DFT results

Crystal & Symmetry & System & Theory & Remark & Result \\
\hline
otherwise H-covered Ge(001) with a (2×1) reconstruction & - & reaction GeH2(g) → GeH2* (addition to dangling bonds; the Ge atom bridges the two sites) at the two atoms of one dimer (bare Ge and bare Ge), 2.56 nm² surface cell & rev-vdW-DF2//r2SCAN+rVV10 & not checked against measurements & reaction energy (from the separated reactants to the product) -2.15 eV \\
RhSi (rhodium silicide) & Pnma, No. 62 & (102) surface plane, outer planes as cut: Si/Rh/Si/Rh at depths of 0.0/0.1/0.4/0.9 Å, axes: 5.6 × 3.1 × 6.4 Å & optB88-vdW//rev-vdW-DF2 & not checked against measurements & surface energy 2.53 J/m2 \\
C (carbon) & Fd-3m, No. 227 & struck C lattice atom, PKA bonded to 4 C, 184-atom supercell, T = 0 K, recoil about 3° off [111] and 3° from the direction to a bonded neighbor, impact parameter 0.1 Å with the C atom 1.5 Å ahead, single trajectory at a PKA energy of 35.7 eV & r2SCAN molecular dynamics & - & number of vacant C sites left 1; number of atoms left out of place (interstitial, shifted or on another element's site) 2; number of atoms that took a like atom's site 0.00; final distance of the struck atom from its site 0.1 Å \\
NiAl (nickel monoaluminide) & Pm-3m, No. 221 & (5 5 -1) surface plane, unreconstructed stepped surface with (110) terraces, edge termination ranked second in stability by PBEsol at midpoint chemical potentials, minimum coordination number 7 (on Ni), Al-deficient by 0.5 atoms per period vs. bulk and terraces & r2SCAN+rVV10 on rescaled PBEsol geometries & not checked against measurements & surface energy (chemical potentials midway between the pure elements' limits) 2.26 J/m2 \\
amorphous In-Ga-Zn oxide (In:Ga:Zn = 1:2:1) & - & In atom (neighbours O at 2.07, 2.22, 2.25, 2.26 and 2.31 Å; H at 1.88 Å; nearest metal Ga at 2.97 Å; 1.88 Å from the defect) at an O vacancy holding one H (charge -1; as H on metal; the missing O was bonded to 2 In and 1 Ga; nearest metals Ga at 1.6 Å, In at 1.9 Å, In at 2.3 Å, In at 3.2 Å and Zn at 3.3 Å) & DFT-r2SCAN & such values missed their lab check, which had only other elements; a learned potential made the glass; metals trap two of the electrons, and in HSE06 such forms are almost never as stable as charge +1 & quadrupole coupling C_Q of ¹¹⁵In -186 MHz; field-gradient asymmetry η 0.67 \\
non-crystalline InGaZnO4 & - & hydroxyl's H at interstitial H (charge +1) & LAK on r2SCAN geometries & such values missed their lab check, which had only other elements; a learned potential made the glass; some sites aren't minima in HSE06; some sites include a lasting rearrangement of the glass & size of the quadrupole coupling C_Q of ²H (mean over 61 sites) 0.238 MHz; size of the quadrupole coupling C_Q of ²H (lowest of 61 sites) 0.112 MHz; size of the quadrupole coupling C_Q of ²H (highest of 61 sites) 0.312 MHz; scatter (1σ) of the size of the quadrupole coupling C_Q of ²H (over 61 sites) 0.041 MHz; size of the quadrupole coupling C_Q of ²H (mean over the 4 sites where its O is bonded to 1 Ga and 1 Zn) 0.250 MHz; size of the quadrupole coupling C_Q of ²H (mean over the 7 sites where its O is bonded to 1 Ga and 2 Zn) 0.242 MHz \\
adsorbed PtF2 on the Si-terminated (011) facet of PtSi (axes chosen so that b < a < c) & - & - & rev-vdW-DF2 & some starts fell apart, so it may be short-lived & shortest bond from adsorbate Pt to surface Si 2.35 Å; shortest bond from adsorbate Pt to surface Pt 3.02 Å; longest Pt-F bond length within the adsorbate 1.99 Å \\
alpha-titanium & - & P_Ti defect & DFT-PBEsol & this method missed its lab check & relaxation volume -9.5 Å³; slope of the formation energy with tensile biaxial strain in the (001) plane 77 meV/%; slope of the formation energy with tensile strain under uniaxial stress along [100] 22 meV/% \\
dissociative electron ionisation of an isolated SeHF molecule into SeF⁺, atomic hydrogen and 2 outgoing electrons & - & - & B2GP-PLYP-D3(BJ)//ωB97X-D3(BJ) & not checked against measurements & thermochemical threshold energy at 0 K 12.71 eV \\
amorphous Si3N4 with 4.3 NH2 and 4.3 NH per nm² & - & surface N atom (bonded to N and 3 Si; 2.5 Å below the adsorbate-free surface's top heavy atom) beside reacted XeF2 (split into Xe (with no bond to the surface) and 2 × F (on Si)), coverage 0.86 per nm² & r2SCAN ΔSCF on r2SCAN+rVV10 geometries & its lab check passed, but had no case like this; one small patch, and a learned potential made the glass; the surface is metastable, as it has a lower form; other products may be lower & core-level N 1s binding energy (from the vacuum level of the adsorbate-free surface, calibrated to one measured line) 403.64 eV; core-level N 1s binding-energy shift (relative to the substrate's own line) 2.63 eV; initial-state part of the N 1s shift (relative to the substrate's own line) 2.82 eV; final-state (screening) part of the N 1s shift (relative to the substrate's own line) -0.19 eV \\
product complex of the gas-phase silylation Al(CH3CH(CH3)O)(CH3)2 + Si2H6 → Al(CH3CH(CH3)O)(SiH3)(CH3) + SiH3CH3 & - & singlet state & PW6B95-D3(BJ)//ωB97X-D3(BJ) & not checked against measurements & enthalpy at 298 K relative to the separated reactants -30.6 kJ/mol \\
amorphous In-Ga oxide (In:Ga = 2:1) & - & O atom (bonded to 3 In and 1 Ga; 2.76 Å from the defect) at an O vacancy (charge 0; the missing O was bonded to 1 In and 2 Ga; nearest metals Ga at 2.0 Å, In at 2.1 Å, Ga at 2.3 Å, In at 2.4 Å and In at 3.2 Å) & HSE06 on r2SCAN geometries & such values missed their lab check; a learned potential made the glass; the sign means little, as η is near 1 & quadrupole coupling C_Q of ¹⁷O 3.05 MHz \\